DFT results

HSE06 predicts that ordered In0.75Ga0.25Sb0.75P0.25 (No. 6) (remark: doubtful: it includes the strain energy of another functional's geometry) has a mixing energy relative to In3GaSb4 and In3GaP4 in the Amm2 structure of 42.62 meV/atom.